Computed values

vdW-DF2 predicts that Li4Zn4AsP3 in Cm has an energy relative to the composition-weighted average of LiZnAs and LiZnP in their P63mc forms of 4.372 meV atom⁻¹.